Task: estimate the DFT-PBEsol result for MnCoF₄ in Cmmm.
Answer: formation enthalpy -1.96 eV per atom

Q: What does GW (G0W0@PBE) give for 2H delafossite copper(I) aluminate (under biaxial strain of +2.4% in the (0001) plane, other dimensions fixed)?
A: The calculated minimum direct band gap is 3.194 eV.